First-principles data

Ar at the Σ5 (001) twist boundary in body-centred cubic Mo, most stable site, one solute atom per 0.99 nm²
functional: r2SCAN meta-GGA
shortest Ar-Mo distance from the solute: 2.44 Å
Bader charge of the Ar solute: -0.27 e
Voronoi volume of the Ar solute: 18.2 Å³